Simulation summary

Calculations on Bi<sub>Sn</sub> in La<sub>2</sub>SnS<sub>5</sub> in Pbam, #55 (1-in-4 replacement) with DFT-PBE yield a substitution energy of 0.71 eV. Calculations on Si<sub>P</sub> (next to 3 Al and 1 In) in In<sub>5</sub>Al<sub>3</sub>P<sub>2</sub>Sb<sub>6</sub> in Pm, #6 (1-in-4 replacement) with DFT-PBE yield a calculated widest gap in the density of states around E<sub>F</sub> of 0.254 eV and a calculated HOMO-LUMO gap of 0.000 eV. Calculations on a (010) slab of CdV<sub>2</sub>O<sub>6</sub> in C2/m, #12 (film thickness 3.6 Å) with hybrid DFT (HSE06) yield a calculated minimum direct band gap of 4.142 eV. With DFT-PBE, we obtain for a (101) slab of CuO in P4<sub>2</sub>/mmc, #131 (film thickness 10.1 Å) a workfunction of 5.46 eV. In experiments on CuO (tenorite, C2/c), the work function is 5.3 eV. With PW91, we obtain for a (111) slab of L12 Ni<sub>3</sub>Mn (film thickness 8.1 Å) a calculated energy gap of 0.00 eV. As measured, bulk Ni3Mn (ordered fcc, Pm-3m) has a band gap of 0 eV (metallic, no gap). Calculations on Al<sub>Ge</sub> (site 2 of 2) in a sheet of GeAsSe (1-in-8 replacement) with r²SCAN+D3(BJ) yield an E<sub>vac</sub> − E<sub>CBM</sub> of 5.81 eV. With DFT-PBE, we obtain for Pd<sub>Pt</sub> (site 3 of 4) in NbMoPt<sub>4</sub>Si<sub>6</sub> in Pm, #6 (1-in-8 replacement) a density of states within about 0.4 eV of the Fermi energy of 0.230 states/eV per atom. Calculations on a (10-10) slab of cinnabar-type HgTe (film thickness 6.8 Å) with DFT-PBE yield a specific surface energy of 0.17 J/m^2. With SevenNet-0 (machine-learned potential), we obtain for a (010) slab of AlGa<sub>5</sub>P<sub>6</sub> in Cm, #8 (film thickness 5.8 Å) a specific surface energy of 0.71 J/m^2. With r²SCAN+rVV10, we obtain for Ga<sub>Pt</sub> in CoPtSi<sub>4</sub> in R-3m, #166 (doped with 14.3% gallium) a density of states within about 0.4 eV of the Fermi energy of 0.202 states/eV per atom. With DFT-PBEsol, we obtain for a (010) slab of RuVO<sub>4</sub> in P2<sub>1</sub>/c, #14 (film thickness 7.2 Å) a mean nearest-neighbor separation of 1.839 Å, a film thickness (nucleus to nucleus) of 6.443 Å and a separation of the closest pair of atoms of 1.692 Å. With DFT-PBE, we obtain for ZrB12 in Fm-3m (remark: doubtful: it includes the strain energy of another functional's geometry) an enthalpy of formation of -0.22 eV per atom. With DFT-PBE, we obtain for PtNiSi<sub>2</sub> in Pmc2<sub>1</sub>, #26 a density of states within about 0.4 eV of the Fermi energy of 0.294 states/eV per atom. With DFT-PBEsol, we obtain for P<sub>N</sub> (site 2 of 2) in TaMoN<sub>2</sub> in P-3m1, #164 (doped with 12.5% phosphorus) a density of states within about 0.4 eV of the Fermi energy of 0.425 states/eV per atom. With MACE-MPA-0 (machine-learned potential), we obtain for Vac<sub>Al</sub><sup>0</sup> in Mg<sub>2</sub>GaAl<sub>3</sub>O<sub>8</sub> in R-3m, #166 (28-atom simulation cell, with respect to the elemental phases) a formation enthalpy of 11.98 eV. Calculations on BP in P63/mmc with rev-vdW-DF2 yield a lattice parameter a of 3.210 Å and a lattice parameter c of 7.089 Å. Calculations on Vac<sub>Pd</sub><sup>0</sup> in L10 PdPt in P4/mmm, #123 (32-site supercell) with r²SCAN+D3(BJ)-ATM yield a density of states within about 0.4 eV of the Fermi energy of 1.388 states/eV per atom. Calculations on a (100) slab of TiPtSi<sub>2</sub> in Pmn2<sub>1</sub>, #31 (film thickness 8.1 Å) with PW91 yield a density of states within about 0.2 eV of the Fermi energy of 0.483 states/eV per atom. Calculations on the (11-20) surface of InAlSb2 in P3m1 (4.5 Å film) with DFT-PBE yield a mean nearest-neighbor separation of 2.690 Å, a film thickness (nucleus to nucleus) of 3.047 Å and a separation of the closest pair of atoms of 2.649 Å. Calculations on a (11-20) slab of hcp Pt (film thickness 6.9 Å) with DFT-PBE yield a calculated energy gap of 0.00 eV. Experiment gives bulk Pt (phase not stated) a band gap of 0 eV (a metal, no gap). With DFT-PBEsol, we obtain for a (11-20) slab of SbTiO<sub>3</sub> in R3m, #160 (film thickness 8.5 Å) a specific surface energy of 0.29 J/m^2. Calculations on a freestanding sheet of Ge₄SSeTe₂ in Pm (N = 2 layers) with HSE06@PBE yield a calculated energy gap of 0.69 eV. With revPBE+D3(BJ), we obtain for a freestanding sheet of CdCl<sub>2</sub> in R-3m, #166 (4-layer) an ionisation energy of 7.88 eV. Calculations on a (100) film of MgSiO3 (about 10 Å thick (on the ordered crystal's own axes), with Ge for the outermost Si) with vdW-DF2 yield an E<sub>vac</sub> − E<sub>CBM</sub> of 4.40 eV.